Q: What does G0W0@ωB97X-D3(BJ)//ωB97X-D3(BJ) give for gaseous GeH2(CF3) (name: dihydrido(trifluoromethyl)germanium) (remark: not checked against measurements)?
A: The E_B of occupied level 7 (numbered from the HOMO, degenerate levels grouped) is 15.7 eV, the E_B of occupied level 8 (numbered from the HOMO, degenerate levels grouped) is 16.8 eV, the E_B of occupied level 9 (numbered from the HOMO, degenerate levels grouped) is 17.2 eV, the E_B of occupied level 10 (numbered from the HOMO, degenerate levels grouped) is 17.7 eV, the E_B of occupied level 11 (numbered from the HOMO, degenerate levels grouped) is 20.0 eV and the E_B of occupied level 12 (numbered from the HOMO, degenerate levels grouped) is 20.2 eV.

Q: What does DFT (r2SCAN) give for an Al–Si defect pair (Al_C–Si_C) in cubic C (space group Fd3̄m) (ground-state structure at each charge state q) (remark: the pair may not be bound)?
A: The (+/0) defect level above the top of the valence band is 2.18 eV, the pressure coefficient of the energy separation from the VBM up to the (+1/0) level is 15 meV/GPa and the pressure dependence of the (+1/0) level depth below E_C, d(E_C − E_T)/dP is -10 meV/GPa.

Task: estimate the PBE0-D3(BJ)//ωB97X-D3(BJ) result for the gas-phase ion-pair formation e⁻ + P(iPr)3 → P(iPr)2⁻ + iPr⁺ + e⁻ (remark: not checked against measurements).
Answer: thermochemical reaction threshold ΔE(0 K) 9.19 eV

Task: estimate the HSE06 on r²SCAN geometries result for a recoiling W atom in WSe2 (2H polytype, bonded to 6 Se, 150-atom cell at 0 K, at r2SCAN+rVV10's lattice, kicked along [-1 0.52 0.48 0.11], 36° from pointing at a bonded neighbour, on a line that passes 0.9 Å from the W atom 3.2 Å ahead, one trajectory after a recoil of 51.4 eV) (remark: not checked against measurements).
Answer: max. PE over trajectory frames (perfect lattice taken as zero) 40.62 eV

Q: What does DFT (r2SCAN) give for an unsupported (0001) film with a thickness of 2.4 nm, made of hexagonal TaSi₂ (space group P6₂22) (11-atomic-layer film with current flowing along [112̄0] at 300 K) (remark: not checked against measurements)?
A: The ballistic conductance per unit width for a Fermi level shift of -0.2 eV is 13.4 G₀/nm, the ballistic conductance per unit width for a Fermi level shift of -0.1 eV is 13.8 G₀/nm, the ballistic conductance per unit width for a Fermi level shift of +0.1 eV is 12.0 G₀/nm and the ballistic conductance per unit width for a Fermi level shift of +0.2 eV is 11.9 G₀/nm.

Q: What does r²SCAN+rVV10 on rescaled rev-vdW-DF2 geometries give for the Al-terminated NiAl(100) slab with Hf substituted at one Al site 5.7 Å below the surface (remark: the same calculation in rev-vdW-DF2 missed its lab check on pure metals; the clean slab may be magnetic)?
A: The formation energy of substitutional Hf on the Al site (referenced to the elemental solids) is 1.05 eV.

Task: estimate the PBEsol on HSE06 geometries result for a Ca–vacancy defect pair (Ca_Ga–V_O) in beta-Ga₂O₃ (space group C2/m) (charge +2, spin 1/2, on the Ga site with 4 O at a mean 1.84 Å and the O site with 3 Ga at a mean 1.91 Å, about C1 symmetry, nucleus: O with 2 Ga at 1.90 to 2.06 Å and 1 Ca at 2.34 Å, with the most spin).
Answer: ¹⁷O hyperfine coupling (A_xx + A_yy + A_zz)/3 -28.2 MHz, anisotropic part b of the ¹⁷O hyperfine interaction (A∥ = a_iso + 2b) -88.5 MHz, electric quadrupole interaction constant eQV_zz/h of O-17 -7.07 MHz and Voronoi spin population of the atom 0.590 electrons

Q: What does DFT (r2SCAN) give for N_i at the 90° Shockley partial in cubic Ge (space group Fd3̄m) (Burgers vector 1/6⟨112⟩, line along ⟨110⟩, glide plane (111), core structure: glide set, with the double-period reconstruction, one defect per 16.1 Å of line) (remark: this method missed its lab check in Si; the core shifts or is rebuilt, so it depends on the defects' spacing)?
A: The defect–dislocation interaction energy at defect charge q = -1, with attraction counted as positive is 1.90 eV.

Q: What does r²SCAN molecular dynamics give for the recoil ejection of Cl from the surface of (100) face of Si₀.₅Ge₀.₅, 2×1 reconstructed and covered with one hydrogen per dimer atom, after gaining 3.3 HCl units per square nanometer (kick along the outward normal to the Cl atom, which has 1 Cl-Si bond to the surface and is outermost, 1.22 nm² cell at 0 K, one trajectory after a recoil of 4.246 eV, the departing fragment being the kicked atoms with any ligands that hung on them, less any that have broken away)?
A: The F_max, restoring force on the departing fragment is 2.69 eV/Å and the elevation gain of the outgoing fragment where the pull-back force peaks is 1.74 Å.

Task: estimate the hybrid DFT (HSE06) result for Ta on the Hf site (Ta_Hf) in HfZrO₄ (space group Pc) (polar orthorhombic phase, Hf and Zr in alternate (001) planes, charge -2, spin 1/2, about C1 symmetry, nucleus: O with 2 Zr at 2.03 to 2.12 Å and 1 Ta at 2.06 Å, 2.06 Å from the atom with the most spin) (remark: this charge is never the stable one).
Answer: ¹⁷O HFC principal value A_ii (lowest in magnitude) 2.90 MHz, ¹⁷O A-tensor eigenvalue of intermediate magnitude 3.99 MHz, oxygen-17 hyperfine interaction tensor eigenvalue farthest from zero -11.8 MHz and core-polarisation term of the isotropic ¹⁷O HFCC 2.69 MHz

Q: What does HSE06 ΔSCF on r²SCAN geometries give for a Zn atom (neighbours O at 1.93, 2.02 and 2.06 Å; H at 1.63 Å; nearest metal Zn at 3.20 Å; 1.63 Å from the defect) at an O vacancy holding one H (charge -1; as H on metal; the missing O was bonded to 2 In and 2 Zn; nearest metals Zn at 1.7 Å, In at 1.9 Å, Zn at 2.2 Å, In at 2.4 Å and Zn at 3.3 Å) in amorphous phase of In-Ga-Zn-O with 3:1:1 cation stoichiometry (remark: not checked against measurements; a learned potential made the glass; it may ionize in a larger cell; metals trap two of the electrons, and in HSE06 such forms are almost never as stable as charge +1; without the cell's charged background, about 0.2 eV higher per unit of positive charge)?
A: The Zn 2p chemical shift in binding energy, referenced to the average of all Zn sites in the defect-free film is 0.14 eV.

Q: What does HSE06 on r²SCAN geometries give for Be on Al's site at the threading edge (a-type) dislocation in AlN (space group P63mc) (Burgers vector 1/3⟨11-20⟩, line along [0001], glide plane (1-100), core structure: 4 ring, one defect per 10.0 Å of line) (remark: not checked against measurements)?
A: The ground-state charge of the core-segregated defect with E_F at the middle of the band gap is -1 e, the equilibrium charge state q in the bulk for E_F = E_VBM + E_g/2 is -1 e, the +1/0 charge-state transition energy at the dislocation core, referenced to the bulk valence band edge is 0.93 eV, the 0/-1 charge-state transition energy at the dislocation core, referenced to the bulk valence band edge is 1.54 eV and the (0/-1) transition level above the bulk valence band maximum for the defect in bulk material is 1.00 eV.

Task: estimate the r²SCAN-D4/SMD//B3LYP-D4 result for the aqueous cleavage of the Si-Si bond of SiHF2-SiH3 (a cluster model of silicon) by water (helped by NH3) (3 further explicit waters, etchant at 1 mol/L, associative path) (remark: this method missed its lab check; the change with temperature is unreliable).
Answer: log10 of the reaction rate per bond in 1/s from the Eyring equation at 80 °C with 1 M etchant 5.5

Task: estimate the r²SCAN+rVV10//rev-vdW-DF2 result for the splitting of adsorbed Si₂H₆ into adsorbed SiH₃SiH₂ and one hydrogen adatom on Si-terminated Mo₃Si(110) with silicon predeposited at an areal density of 8.9 atoms/nm² (lateral cell area: 1.35 nm²) (remark: the same calculation in rev-vdW-DF2 missed its lab check on clean surfaces' barriers; it binds differently on the clean surface).
Answer: transition-state energy relative to that on the clean surface, both referenced to the gas phase 1.46 eV

Q: What does PBEsol ΔSCF on r²SCAN geometries give for an O atom (bonded to 3 Al at 1.78 to 1.92 Å; 2.5 Å from the defect's centre; 3.7 Å into the amorphous Al2O3 from the electrode's outer plane) at an O vacancy (1.4 Å outside the electrode's outer plane) in a stack of metal-insulator-metal stack (amorphous Al₂O₃, W(110) electrodes, O excess of 6.2 atoms/nm²) (remark: atoms' shifts narrowly missed their lab check; one small model of the interface; the stack has a lower, rebuilt form; the shift's zero is unsure by a few tenths of an eV)?
A: The E_B(O 1s) − ⟨E_B⟩(O 1s in defect-free amorphous Al₂O₃, 3–5.5 Å from the metal) is -0.05 eV, the O 1s binding-energy shift excluding final-state screening, referenced to the average 3 to 5.5 Å from the metal in amorphous Al₂O₃ without the defect is 0.23 eV and the O 1s final-state shift relative to the mean line of defect-free amorphous Al₂O₃ between 3 and 5.5 Å from the metal is -0.28 eV.

Task: estimate the r²SCAN+rVV10 result for strontium and tungsten co-doped tetragonal-phase Hf₀.₅Zr₀.₅O₂ (P42/nmc), at 6.25% and 6.25% of cation sites, respectively (stress-free, Hf₁₄Zr₁₄Sr₂W₂O₆₄ SQS supercell, one configuration) (remark: this method missed its lab check; the tetragonal cell is distorted, and is tetragonal only on average).
Answer: energy relative to the polar orthorhombic Pca2_1 phase -6.8 meV per formula unit

Q: What does transition-state theory on PBEsol give for a single W adatom on two layers of pseudomorphic Cu on Ru(0001) (remark: not checked against measurements; the adatom is metastable, as it's lower once it enters or rearranges the surface; it's partly embedded in the top layer; functionals disagree on its spin; the added element's arrangement is assumed; the prefactor is assumed, and may be tenfold off; only a scale, as the barrier is under 3 kT)?
A: The surface exchange rate per path for the adatom at 400 °C is 1.3e+12 s⁻¹.

Task: estimate the RPBE//rev-vdW-DF2 result for the reaction Sc(Me-amd)3* → Sc(CH3NC(CH3)NCH2)(Me-amd)2* + H* on Al/Sc-terminated Al3Sc(111) precovered with 2.5 CH3CH(CH2)CH3 per nm² (2.03 nm² cell, Me-amd: N,N'-dimethylacetamidinate) (remark: the reactant is unbound in this method, so this means little).
Answer: forward barrier E_a,fwd, referenced to the adsorbed reactant 1.02 eV

Q: What does DLPNO-CCSD(T)/CBS//B3LYP-D4 plus ωB97M-V/SMD solvation give for the aqueous reaction Al(OH)₂(H₂O)-OSi(OH)₃ + HF (Al–O cleavage, Al silicate cluster model) (3 added explicit waters, c(etchant) = 1 mol/L, via initial addition of the new group to the metal) (remark: this method missed its lab check; the metal has fewer neighbors than in many solids, so may react far more easily than its film; the metal may hold too few waters; ωB97M-V's barriers on metals are below measured ones; forms with a further bridge, which can be much lower, were left out)?
A: The log10 of the reaction rate per bond in 1/s from the Eyring equation at 25 °C with 1 M etchant is 4.2.

Task: estimate the DFT (r2SCAN) result for an O atom (neighbours Zn at 2.00 Å (which has 5 O), Zn at 2.02 Å (5 O), Zn at 2.06 Å (4 O), Zn at 2.17 Å (5 O), In at 2.17 Å (6 O)) in indium zinc oxide (amorphous, 1 In per 5 Zn) (defect-free quenched configuration #3) (remark: not checked against measurements; a learned potential made the glass).
Answer: initial-state contribution to the O 1s binding energy shift from the average over O atoms in the defect-free film -0.68 eV

Task: estimate the RPBE on r²SCAN geometries result for Ni in solid solution in hexagonal VN (space group P6̄m2) (chemical-potential range limited by precipitation of the pure elements or by vacancies forming spontaneously, without other compounds as competing phases) (remark: the same calculation in r2SCAN missed its lab check; this route is in doubt).
Answer: equilibrium activation energy Q for diffusion via N vacancies in the V-rich limit, measured from its lowest-energy site 4.26 eV and Q (V_N mechanism, equilibrium, N-rich, from the most stable site) 10.09 eV

Task: estimate the RPBE result for NO on θ-TaN(0001) carrying a complete NH overlayer in the lattice sites of the next N layer (molecularly adsorbed at 1.12 per nm²) (remark: not checked against measurements; an idealized termination; a bond of the surface opens).
Answer: adsorbate binding energy E_b (more negative = stronger binding) 0.05 eV

Task: estimate the r²SCAN ΔSCF on r²SCAN+rVV10 geometries result for an F atom (in a molecule with no bond to the surface; bonded to Cl; accepting an H bond from O; one of 2 alike) of intact adsorbed ClF3 on amorphous InGaZnO₄ with a surface OH density of 6.9 nm⁻² (coverage = 0.86/nm2) (remark: its lab check passed, but had no case like this; one small patch, and a learned potential made the glass; the surface is metastable, as it has a lower form; at best metastable, as a reacted form is lower; less sure, as electrons probably drifted into a level that the hole pulls down; a charge-transfer final state, so the main line may lie higher).
Answer: BE(F 1s) relative to E_vac of the surface prior to adsorption (single-line experimental calibration) 690.51 eV

Q: What does harmonic transition-state theory on r²SCAN+rVV10//rev-vdW-DF2 give for the reaction CH3CH(CH3)OH* → CH3CH(CH3)O* + H* on Ir(111) precovered with 7.8 Cl per nm² (1.03 nm² cell) (remark: the same calculation in rev-vdW-DF2 missed its lab check on clean surfaces' barriers; the layer rearranges into a higher form than its reference, and a lower one may exist; the barrier may be too high, as the path starts above the reactants' lowest state; the search may have missed a lower arrangement of the layer; may be too fast, as any rise to the separated fragments isn't counted)?
A: The log10 of the forward rate constant in s⁻¹ at 200 °C is -1.1, the log10 of the forward rate constant in s⁻¹ at 300 °C is 1.3 and the log10 of the forward rate constant in s⁻¹ at 400 °C is 3.1.